Simulation summary

La2MgRhO6 (P21/c); r²SCAN; energy above the convex hull: 0.0 meV per atom; cohesive energy (E_coh): 6.00 eV atom⁻¹; density: 6.76 g/cm³
titanite-type CaGe2O5 (C2/c); r²SCAN; energy above the convex hull: 0.0 meV per atom; cohesive energy (E_coh): 5.29 eV atom⁻¹; density: 4.83 g/cm³; vs measured: CaGe2O5 (phase not stated): density 4.86 g/cm³
calcium oxyapatite (Ca10O25P6); r²SCAN; energy above the convex hull: 3 meV per atom; cohesive energy (E_coh): 5.87 eV atom⁻¹; density: 3.09 g/cm³
zinc-blende MgTe; r2SCAN+rVV10; energy above the convex hull: 0.0 meV per atom; cohesive energy (E_coh): 3.19 eV atom⁻¹; density: 3.78 g/cm³; formation energy E_f calculated with spin–orbit coupling (SOC): -1.019 eV atom⁻¹; vs measured: MgTe (phase not stated): cohesive energy 571 kJ/mol (heats of formation), formation enthalpy -50 kcal/mol (298 K); MgTe (wurtzite, P63mc): density 3.85 g/cm³